Computed values

According to MACE-MPA-0 (machine-learned potential), TiRuSrBaO6 in F-43m, cubic has a bulk modulus of 170 GPa.

At the DFT (PBEsol) level, SnHfO4 (tin hafnium oxide) in P-42_1m, tetragonal (under uniaxial strain of +1.5% in the [110] direction) shows a volume of 12.4 Å³/atom.

According to DFT (r2SCAN), barium plumbate in Imma, orthorhombic (under uniaxial strain of +1% in the [100] direction) (remark: doubtful: two programs disagree under PBEsol) has a hole mass (harmonic mean over directions) of 0.629 m_e.

At the PBE+D3(BJ) level, Sb2S3 in C2/m (-3% biaxial strain in the (001) plane) shows a lowest optical phonon at the zone centre (negative if imaginary) of 45.40 cm⁻¹.